Computed values

ZrCu4Ga [F-43m]
functional: HSE12
computed energy band gap: 0.00 eV

Cs2AlInC4O12 [P-1]
functional: evGW0@r2SCAN
computed energy band gap: 7.30 eV

C3H9ISn [P21/m], at 1.5 GPa
functional: r2SCAN+D3(BJ)
computed energy band gap: 4.00 eV

Na5CuN2 [I4/mmm], pressure: 2 GPa
functional: vdW-DF3-opt1
computed energy band gap: 0.00 eV